First-principles data

At the r²SCAN level, tetragonal SrPd₄BiAs₂ in #123 shows a width of hyperbolic range of 0.00 eV and a mean interband ε2 from 800 to 2500 nm of 24.

According to r²SCAN, monoclinic double perovskite La₂MgHfO₆ has a r2SCAN gap without the coupling of 4.99 eV.

At the r²SCAN level, orthorhombic NiRhPd in #25 shows a resistivity times mean free path along worst axis of 10.9 ×10⁻¹⁶ Ω m² and a spin polarisation of current of 10 %.

According to r2SCAN+U, Sr2CoScO5 in P21 has a mean Bader basin volume (Sr) of 15.8 Å³, a mean Bader basin volume (Co) of 9.2 Å³, a mean Bader basin volume (Sc) of 8.6 Å³ and a mean Bader basin volume (O) of 14.2 Å³.

At the r²SCAN level, PdAu2Sb4 in C2/m shows a permittivity at 633 nm (ε1) of -16 and a permittivity at 633 nm (ε2) of 26.

At the r2SCAN+rVV10 level, rhombohedral CaAuSb in #160 shows a wavelength (dip in reflectance) of 440 nm and a reflectance (dip in reflectance) of 43 %.

According to r²SCAN, cubic Rb₂TlAlF₆ in #225 has a calculated band gap of 5.81 eV.

According to r²SCAN, Ta5Ga3 in I4/mcm has a mean interband ε2 from 800 to 2500 nm of 28.

At the r²SCAN level, cubic Zr₆ZnBi in #200 shows an interband ε2 (3 eV) of 11 and an interband ε2 (5 eV) of 9.2.

At the r²SCAN level, Fe13Si3 in Amm2 shows a states at the Fermi level of 0.47 per eV per atom.

At the r²SCAN level, Y5Pd4Zn in P4/mmm shows an absorption of a small sphere in water (400 to 700 nm) of 31 μm²/μm³ and an absorption of a small sphere in water (700 to 1350 nm) of 7.3 μm²/μm³.

At the r2SCAN + SOC level, NbSb3O8 in Pc shows a valence spin splitting of 5 meV, a conduction spin splitting of 0.00 meV and a conduction spin splitting coefficient α of 0.05 eV Å.

At the r²SCAN level, tetragonal La₂AgIn in #123 shows a permittivity at 633 nm (ε1) of -4.7 and a permittivity at 633 nm (ε2) of 19.

According to r²SCAN, orthorhombic Zr₂CuAl in #38 has a mean Bader charge (Zr) of 1.09 e, a mean Bader charge (Cu) of -1.69 e and a mean Bader charge (Al) of -0.49 e.

At the r²SCAN level, rhombohedral AcCmN₂ in #166 shows a calculated whole band gap of the insulating spin of 0.66 eV.

At the r²SCAN level, NiAuGa in Cmcm shows an interband ε2 (0.5 eV) of 50, an interband ε2 (0.75 eV) of 44, an interband ε2 (1 eV) of 55, an interband ε2 (1.25 eV) of 22, an interband ε2 (1.5 eV) of 17 and an interband ε2 (2 eV) of 14.